Computed values

Q: What does r2SCAN+rVV10 give for a polar o-phase (Pca21) HfO2 (100) film with 6 layers of metal ions and vacuum on both sides (polar axis c, 1×2 cell, bare, doped with 1 Ti for Hf per 51 Å² cell, dopants in the outermost cation layer) (remark: not checked against measurements)?
A: The average effective coordination number of Ti is 4.2, the average bond length around titanium is 1.870 Å, the average Bader charge of Ti is 2.25 e and the average bond vector change in regions remote from the dopants is 0.01 Å.